First-principles data

Co₂Cu₂Pd (space group C2/m, No. 12), spin-parallel state by GGA-PBEsol -> net magnetization 0.69 μB per atom